First-principles data

YMn₂O₆ in P3̄1m | PET-OMat-S (machine-learned potential) | average volume per atom: 11.7 Å3/atom